First-principles data

## the reaction hfac* + HCOOH* → Hhfac* + HCOO* on Ir(111), Hhfac: hexafluoroacetylacetone (enol), hfac: hexafluoroacetylacetonate
rev-vdW-DF2 results
length of the breaking O-H bond in the transition state: 1.26 Å
O-H bond length in the transition state (forming bond): 1.16 Å
absolute value of the transition-state imaginary frequency, frozen slab: 203 cm^-1
net Bader charge of the adsorbate at the transition state: -1.01 e
ZPVE correction to the forward barrier height: -0.06 eV

## the reaction CHC(C)OH* → CHC(C)O* + H* on Cu(111)
rev-vdW-DF2 results
length of the breaking O-H bond in the transition state: 1.48 Å
absolute value of the transition-state imaginary frequency, frozen slab: 1220 cm^-1
net Bader charge of the adsorbate at the transition state: -0.96 e
ZPVE correction to the forward barrier height: -0.26 eV

## the reaction CH3OH* + O* → CH3O* + OH* on Ru(10-15)
rev-vdW-DF2 results
remark: the barrier may be too low, as DFT didn't follow the whole path
length of the breaking O-H bond in the transition state: 1.33 Å
H-O bond length in the transition state (forming bond): 1.14 Å
absolute value of the transition-state imaginary frequency, frozen slab: 618 cm^-1
net Bader charge of the adsorbate at the transition state: -0.94 e
ZPVE correction to the forward barrier height: -0.13 eV

## reaction Hacac* → acac* + H* on Si-terminated PtSi(011) (axes b < a < c), Hacac: acetylacetone (enol), acac: acetylacetonate
rev-vdW-DF2 results
length of the breaking O-H bond in the transition state: 1.28 Å
absolute value of the transition-state imaginary frequency, frozen slab: 1269 cm^-1
net Bader charge of the adsorbate at the transition state: -0.47 e
ZPVE correction to the forward barrier height: -0.17 eV

## bond-breaking step HCOOH* → HCOO* + H* on fluorine-precovered molybdenum (110), 10.7 F nm⁻², periodic surface cell of 1.12 square nanometres
rev-vdW-DF2 results
remark: the layer has a lower arrangement that the search missed; the barrier may be too high, as the path starts above the reactants' lowest state
length of the breaking O-H bond in the transition state: 1.29 Å
absolute value of the transition-state imaginary frequency, frozen slab: 1182 cm^-1
net Bader charge of the adsorbate at the transition state: -0.38 e
ZPVE correction to the forward barrier height: -0.15 eV

## the reaction OH* → H* + O* on Pt(111)
rev-vdW-DF2 results
length of the breaking O-H bond in the transition state: 1.64 Å
absolute value of the transition-state imaginary frequency, frozen slab: 758 cm^-1
net Bader charge of the adsorbate at the transition state: -0.49 e
ZPVE correction to the forward barrier height: -0.15 eV

## CH2OH* decomposition to HCHO* + H* on the Si termination of C49-TiSi2(021) in the a < c < b cell setting
rev-vdW-DF2 results
length of the breaking O-H bond in the transition state: 1.37 Å
absolute value of the transition-state imaginary frequency, frozen slab: 1306 cm^-1
net Bader charge of the adsorbate at the transition state: -1.08 e
ZPVE correction to the forward barrier height: -0.21 eV

## H transfer from H2O* to hfac* to form Hhfac* and OH* on the Rh(111) surface, Hhfac: hexafluoroacetylacetone (enol), hfac: hexafluoroacetylacetonate
rev-vdW-DF2 results
remark: the saddle is mainly another motion than the bond's breaking
length of the breaking O-H bond in the transition state: 1.41 Å
O-H bond length in the transition state (forming bond): 1.07 Å
absolute value of the transition-state imaginary frequency, frozen slab: 57 cm^-1
net Bader charge of the adsorbate at the transition state: -1.11 e
ZPVE correction to the forward barrier height: -0.01 eV

## H-loss step CH2CCHC(CH2)OH* → CH2CCHC(CH2)O* + H* on the ScSi(010) slab (Sc/Si-terminated, bulk cell edges c < a < b)
rev-vdW-DF2 results
length of the breaking O-H bond in the transition state: 1.26 Å
absolute value of the transition-state imaginary frequency, frozen slab: 1211 cm^-1
net Bader charge of the adsorbate at the transition state: -1.67 e
ZPVE correction to the forward barrier height: -0.16 eV

## COH* dissociation to CO* + H* on the IrAl(110) surface exposing both Al and Ir
rev-vdW-DF2 results
remark: the saddle is mainly another motion than the bond's breaking
length of the breaking O-H bond in the transition state: 1.00 Å
absolute value of the transition-state imaginary frequency, frozen slab: 133 cm^-1
net Bader charge of the adsorbate at the transition state: -0.09 e
ZPVE correction to the forward barrier height: -0.05 eV

## the reaction Me-amd* + CH3CH2OH* → HMe-amd* + CH3CH2O* on Ni(111), HMe-amd: N,N'-dimethylacetamidine, Me-amd: N,N'-dimethylacetamidinate
rev-vdW-DF2 results
length of the breaking O-H bond in the transition state: 1.22 Å
N-H bond length in the transition state (forming bond): 1.29 Å
absolute value of the transition-state imaginary frequency, frozen slab: 911 cm^-1
net Bader charge of the adsorbate at the transition state: -0.74 e
ZPVE correction to the forward barrier height: -0.14 eV

## conversion of H2O* and O* into 2 OH* on CoAl(110) terminated by both aluminum and cobalt
rev-vdW-DF2 results
length of the breaking O-H bond in the transition state: 1.29 Å
H-O bond length in the transition state (forming bond): 1.16 Å
absolute value of the transition-state imaginary frequency, frozen slab: 596 cm^-1
net Bader charge of the adsorbate at the transition state: -1.48 e
ZPVE correction to the forward barrier height: -0.10 eV